HfZrO4 (No. 7), W_Hf–La_Zr center, polar orthorhombic phase, Hf and Zr in alternate (001) planes, charge -2, spin 3/2, about C1 symmetry, nucleus: W with 6 O at 2.05 to 2.21 Å, part of the defect and with the most spin
functional: PBEsol on HSE06 geometries
Voronoi spin population of the atom: 1.930 electrons

monoclinic HfO2, Sr_Hf–Si_Hf center, charge -1, spin 1/2, about C1 symmetry, nucleus: Si with 5 O at 1.67 to 1.84 Å, part of the defect, 3.0 Å from the atom with the most spin
functional: r2SCAN on HSE06 geometries
remark: this charge is never the stable one
Voronoi spin population of the atom: -0.004 electrons

3C-SiC (F-43m), Ag on Si's site, 3C polytype, charge 0, spin 3/2, about Td symmetry, nucleus: Si with 4 C at 1.89 Å, 4.36 Å from the atom with the most spin, mean of 6 alike
functional: HSE
Voronoi spin population of the atom: 0.000 electrons

corundum (Al2O3), point defect Ta_Al, charge -1, spin 3/2, about C3 symmetry, nucleus: Ta with 6 O at 2.11 to 2.16 Å, part of the defect and with the most spin
functional: r2SCAN on HSE06 geometries
Voronoi spin population of the atom: 2.038 electrons

InP, Va_P–Se_P center, charge +1, spin 1/2, about C1 symmetry, nucleus: P with 4 In at 2.55 to 2.56 Å, 2.56 Å from the atom with the most spin
functional: HSE
remark: this charge is never the stable one
Voronoi spin population of the atom: 0.052 electrons
s contribution to the site's PAW-sphere spin magnetisation: 0.005 electrons
l = 1 component of the spin population in the atom's PAW sphere: 0.024 electrons
integrated d spin density inside the atomic PAW sphere: 0.001 electrons

zinc-blende GaP (F-43m), vacancy of P next to interstitial H, charge -1, spin 1/2, about Cs symmetry, nucleus: Ga with 1 H at 1.59 Å and 3 P at 2.35 to 2.38 Å, 3.75 Å from the atom with the most spin
functional: r2SCAN on HSE06 geometries
Voronoi spin population of the atom: 0.035 electrons

AlN, Hf_Al–Hf_Al center, charge +1, spin 1/2, about Cs symmetry, nucleus: Hf with 4 N at 2.03 to 2.08 Å, part of the defect and with the most spin, mean of 2 alike
functional: DD-PBE0 on HSE06 geometries
Voronoi spin population of the atom: 0.274 electrons

cubic Y2O3, point defect Ni_Y, charge -1, spin 1, on the Y site with 6 O at a mean 2.28 Å, about S6 symmetry, nucleus: Ni with 6 O at 2.24 Å, part of the defect and with the most spin
functional: PBEsol on HSE06 geometries
Voronoi spin population of the atom: 1.576 electrons